{"formula": "α-cristobalite SiO2(101) with 4.9 single silanols per nm²", "case": "C atom (in CH2In; bonded to 2 H and In) of the adsorbed product of the step O-InMe2* → O-In(CH2)* + CH4 (earlier: InMe3 binds at O-H and loses Me as CH4), coverage 0.61 per nm²", "xc": "HSE06 ΔSCF on r2SCAN+rVV10 geometries", "remark": "its lab check passed, but had no case like this; the product may have lower forms", "C 1s binding energy (referenced to the vacuum level of the adsorbate-free surface, calibrated to one measured line) [eV]": 288.41}
{"formula": "hydroxylated anatase TiO2(001) surface (4.7 terminal OH/nm²)", "case": "C atom (bonded to 3 H and C) of intact adsorbed BuOH, adsorbed at an areal density of 0.78/nm²", "xc": "HSE06 ΔSCF on r2SCAN+rVV10 geometries", "remark": "the real surface's full reconstruction is left out", "C 1s binding energy (referenced to the vacuum level of the adsorbate-free surface, calibrated to one measured line) [eV]": 290.18}